* ZnAlPSe (R3m, No. 160): r2SCAN calculated energy gap 2.49 eV
* Li2FeO3 (C2/m, No. 12): r²SCAN+U average QTAIM charge of Li 0.90 e, average QTAIM charge of Fe 1.93 e, average QTAIM charge of O -1.24 e
* Ba2Ag2In (Immm, No. 71): r2SCAN nearest-neighbour Ag–Ag distance 2.95 Å, nearest-neighbour Ag–In distance 3.00 Å, nearest-neighbour Ba–Ag distance 3.46 Å
* Ba3Bi2Te2S4 (R-3m, No. 166): r²SCAN+SOC valence-band spin splitting 0.00 meV, spin-splitting parameter α of the valence band 0.00 eV Å, magnitude of the conduction-band spin splitting 0.00 meV, conduction-band spin-splitting coefficient α 0.00 eV Å